Simulation summary

| Formula | System | Functional | Remark | ETS − EIS (activation barrier from the start of the path) [eV] | TS energy relative to isolated reactants [eV] |
|---|---|---|---|---|---|
| hydroxylated α-cristobalite SiO2(101) (single silanols, 4.9 OH/nm²) | reaction O-SiHCl2* + OH → O-SiCl2* + H2O (hydrogen abstraction by a radical; following O-H* + SiHCl3 → O-SiHCl2* + HCl; the grafted Si is bonded to one O of the surface), 1.63 nm² supercell | HSE06-D3(BJ)//r2SCAN+rVV10 with a ωB97M-V cluster correction | not checked against measurements; a higher saddle may lie on the way; depends by tenths of an eV on whether the radical is hydrogen-bonded; depends on whether the radical takes a hydrogen bond; the saddle covers only a later part of the step | 1.32 | -0.24 |